{"compound": "Co5InAl4(101) surface", "space_group": "P4/mmm", "system": "d_slab = 11.1 Å", "method": "PET-OMat-S (machine-learned potential)", "surface energy γ [J/m^2]": 2.2}
{"compound": "ScInAl2N4(11-20) surface", "space_group": "P3m1", "system": "d_slab = 5.0 Å", "method": "HSEsol", "theoretical bandgap [eV]": 2.0}
{"compound": "Se3S5", "space_group": "P1", "method": "PBEsol+D3(BJ)", "ΔH_f [eV atom⁻¹]": 0.0}
{"compound": "Sc4InAlN6", "space_group": "Pmm2", "method": "r²SCAN+D3(BJ)", "theoretical width of the largest electronic gap close to E_F [eV]": 0.991, "theoretical highest occupied to lowest unoccupied eigenvalue gap [eV]": 0.991}
{"compound": "α-MoB2", "space_group": "P6/mmm", "system": "K substituting for Mo, 1 in 8", "method": "MACE-MPA-0 (machine-learned potential)", "energy of substitution [eV]": 4.5}
{"compound": "IrSn2", "space_group": "Fm-3m", "system": "lithium substitutional on tin, 1 out of 16", "method": "r²SCAN", "energy of substitution [eV]": 0.0}
{"compound": "BaTiN2", "space_group": "P4/nmm", "system": "neutral vacant titanium site, supercell size: 32 atoms", "method": "GGA-PBEsol", "remark": "doubtful: the moment doesn't fit the electron count, so bands are partly filled on this k-mesh", "theoretical width of the largest electronic gap close to E_F [eV]": 0.855, "theoretical highest occupied to lowest unoccupied eigenvalue gap [eV]": 0.000}
{"compound": "RuIr2Si2", "space_group": "P-3m1", "system": "palladium substitutional on iridium, 1 out of 12", "method": "BEEF-vdW", "density of states within about 0.4 eV of the Fermi energy [states/eV per atom]": 0.525}
{"compound": "V7Pt", "space_group": "Im-3m", "method": "MS-PBEl", "density of states within about 0.4 eV of the Fermi energy [states/eV per atom]": 1.132}
{"compound": "Ga2Se2Te", "space_group": "I4_1md", "system": "germanium substitutional on selenium, 1 out of 16", "method": "GGA-PBEsol", "energy of substitution [eV]": 2.1}
{"compound": "VW8", "space_group": "I4/mmm", "method": "GGA-PBEsol", "B_0 [GPa]": 310}
{"compound": "BaSrAg2Te2F2", "space_group": "P4mm", "system": "S substituting for Te (site 2 of 2), 1 in 8", "method": "HSE06", "theoretical width of the largest electronic gap close to E_F [eV]": 2.181, "theoretical highest occupied to lowest unoccupied eigenvalue gap [eV]": 2.181}
{"compound": "AlSiP3", "space_group": "Pnma", "system": "(100) surface, 11.7 Å film", "method": "GGA-PBEsol", "remark": "doubtful: the gap is so narrow that the bands may be crossed or inverted", "theoretical minimum direct band gap [eV]": 0.423}
{"compound": "Ga2AlPAs2", "space_group": "P3m1", "system": "neutral vacant arsenic site (site 3 of 4), 48-atom host supercell, chemical potentials taken from the elemental phases", "method": "r²SCAN", "defect formation enthalpy ΔH_f [eV]": 4.3}
{"compound": "Ti4FeCoIn2", "space_group": "P-1", "method": "PET-OMat-S (machine-learned potential)", "B_0 [GPa]": 97}
{"compound": "HfTi5In6(001) surface", "space_group": "Immm", "system": "d_slab = 6.3 Å", "method": "GGA-PBEsol", "surface energy γ [J/m^2]": 1.4}
{"compound": "AlB2N2P(100) surface", "space_group": "I-4m2", "system": "d_slab = 5.9 Å", "method": "HISS", "remark": "doubtful: the cells may differ in a second way, such as a distortion that only some of them made, so their differences needn't come from the stated change", "theoretical minimum direct band gap [eV]": 2.522}
{"compound": "TiNiSi4", "space_group": "C2/m", "system": "neutral Ni vacancy, 36-atom cell, from the pure elements", "method": "r²SCAN", "defect formation enthalpy ΔH_f [eV]": 2.3}
{"compound": "vacancy-ordered double perovskite Cs2HfBr6(111) surface", "space_group": "Fm-3m", "system": "d_slab = 18.7 Å", "method": "r²SCAN+rVV10+SOC", "theoretical bandgap [eV]": 3.5}
{"compound": "Hf3VAl2C2(11-20) surface", "space_group": "P3m1", "system": "d_slab = 4.7 Å", "method": "r²SCAN", "density of states within about 0.2 eV of the Fermi energy [states/eV per atom]": 0.719}
{"compound": "Pt7Ag6", "space_group": "R-3m", "method": "r²SCAN", "V/N [Å^3/atom]": 17}
{"compound": "La3Fe2Sn7", "space_group": "P2/m", "method": "WC", "density of states within about 0.4 eV of the Fermi energy [states/eV per atom]": 0.725, "spin polarization near the Fermi level [%]": -26.53, "maximum site-projected spin moment [μB]": 1.509}
{"compound": "In3GaBi4", "space_group": "P-43m", "system": "zinc substitutional on gallium, 1 out of 4", "method": "LDA", "remark": "doubtful: it includes the strain energy of another functional's geometry", "energy of substitution [eV]": 0.1}
{"compound": "Y4SiSeS2", "space_group": "P2/m", "method": "rev-vdW-DF2", "density of states within about 0.4 eV of the Fermi energy [states/eV per atom]": 0.326}